1. hexagonal barium manganite (space group P63mc, hexagonal): revPBE+D3 maximum Gamma-point phonon wavenumber with the LO-TO correction 658 cm^-1
2. cubic cadmium telluride: PBE+D3 maximum Gamma-point phonon wavenumber with the LO-TO correction 163 cm^-1, LO(Γ) frequency 163 cm^-1; vs experimental value: zone-centre LO phonon 171 cm⁻¹ (bulk, unstrained, Raman)
3. spinel zinc gallate: RPBE maximum Gamma-point phonon wavenumber with the LO-TO correction 642 cm^-1
4. Ta4AlC3 MAX phase: HSE06 (remark: the same as without the splitting, since it is a metal in HSE06) maximum Gamma-point phonon wavenumber with the LO-TO correction 701 cm^-1